r²SCAN+rVV10 run on NH4Zn(NH3)PO4 in P21/c, #14 finished: mean electron mass = 0.48 electron masses